O loss from HCO* to give CH* and O* on the Si-terminated (10-11) facet of hexagonal-phase MoSi2 by RPBE//rev-vdW-DF2 (remark: not checked against measurements) => reaction energy (each species adsorbed separately) -1.14 eV
a-Si3N4, reaction Si-N + HCl → Si-Cl + H-N of one molecule with one Si-N bond, one bond selected for low E_TS, r = 1.74 Å, CN(attacked Si) = 4 N, CN(leaving N) = 3 Si, θ(Si–N–Si) = 91° and 124° relative to the bond by r2SCAN on r2SCAN+rVV10 geometries (remark: the same calculation in r2SCAN+rVV10 missed its lab check on reaction energies; a learned potential made the glass; the molecule falls apart with no barrier; the attacked bond doesn't fully break) => reaction energy (from the free gas and the empty glass, negative if favourable) 1.97 eV
otherwise clean Si(001)-2×1 with one C atom occupying the closest equivalent top site that is not bonded to the site, reaction SiH2* → SiH* + H* (decomposition of an adsorbed fragment; the group's H moves to a surface Si atom that is two bonds from its site) bridging the two atoms of one dimer (Si and Si), 2.36 nm² supercell by r2SCAN+rVV10 (remark: not checked against measurements; the path was followed in a higher electronic state) => reaction energy 0.05 eV
dissociation of adsorbed CH3C(CH2)NCCH3 into CH3C(CH)NCCH3* and H* on Si-terminated CoSi2(111) by rev-vdW-DF2 (remark: not checked against measurements) => reaction energy (each species adsorbed separately) -0.22 eV